Simulation summary

InGaPBi (space group Pmm2)
functional: DFT (LDA)
lowest ω_opt(Γ) (< 0 if imaginary): 32.02 cm-1

tetragonal WSi2 (space group I4/mmm), -2.25% uniaxial strain along [100], other dimensions held
functional: PET-OMAD-S (machine-learned potential)
lowest ω_opt(Γ) (< 0 if imaginary): 270.7 cm-1